First-principles data

At the LDA level, InGeTe2 (#166) (remark: doubtful: it includes the strain energy of another functional's geometry) shows a formation energy of -0.18 eV per atom.

According to PBEsol+DMFT, a FeCoNi2(11-20) slab (#164) (3.7-Å-thick slab) has a largest lasting moment of a d shell in the paramagnet of 2.745 μB and a largest instantaneous moment of a d shell of 2.892 μB.

According to HSE03, FeRh2Sn (I4/mmm) has a calculated band gap of 0.00 eV.

At the HSE06 level, a PtAu(10-10) slab (#194) (9.7-Å-thick slab) (remark: doubtful) shows a work function of 5.47 eV.

At the r²SCAN+rVV10 level, a two-dimensional crystal of germanium diiodide (#164) (layer count 4) shows an electron affinity of 3.68 eV.

According to r2SCAN, a neutral vacant selenium site in a sheet of PtPdTe3Se (calculated in a cell of 24 atoms) (remark: doubtful) has a work function of 5.48 eV.

According to r2SCAN, a KMnSb(100) slab (#129) (4.5-Å-thick slab) (remark: not the ground state) has a work function of 2.35 eV.

At the r2SCAN level, gallium at the tin position (site 2 of 3) in ordered Sn0.1875Si0.8125 (#6) (on 1 of 6 sublattice sites) shows a calculated gap between filled and empty levels of 0.000 eV.